Au3SeF in P-1, no. 2
functional: r2SCAN+rVV10
density: 12.40 g/cm³
energy above competing phases: 68 meV/atom
cohesive energy: 3.42 eV/atom
states at Fermi level: 0.18 per eV per atom

Ca2Gd2O5 in C2/m, no. 12
functional: r²SCAN
density: 6.07 g/cm³
energy above competing phases: 41 meV/atom
cohesive energy: 6.39 eV/atom

Sr4Ca4Ti3Ge5O24 in P1, no. 1
functional: HSE06
theoretical band gap: 4.40 eV

BiCuO2F in P4mm, no. 99
functional: r²SCAN
density: 7.78 g/cm³
energy above competing phases: 66 meV/atom
cohesive energy: 3.96 eV/atom

Rb8Ag2WS8 in C2, no. 5
functional: HSE06
theoretical least direct gap: 1.94 eV
theoretical band gap with spin-orbit coupling: 1.84 eV

GaSiAsO5 in P1
functional: r2SCAN+rVV10
volume: 12.9 Å³/atom

Fe2Pt5Al in Cmmm, no. 65
functional: r²SCAN
density: 16.04 g/cm³
energy above competing phases: 11 meV/atom
cohesive energy: 5.68 eV/atom
states at Fermi level: 0.43 per eV per atom

CaScCF in R-3m, no. 166
functional: r²SCAN
formation energy: -1.58 eV/atom

ZrMoGa3 in C2/m, no. 12
functional: r²SCAN
volume: 16.5 Å³/atom

Sc2GaTiO6 in R-3, no. 148
functional: r2SCAN+U
density: 3.95 g/cm³
energy above competing phases: 38 meV/atom

TiTaCr in P3m1, no. 156
functional: r²SCAN
formation energy: 0.12 eV/atom

Zn3ScN3 in R3m
functional: r²SCAN
volume: 11.4 Å³/atom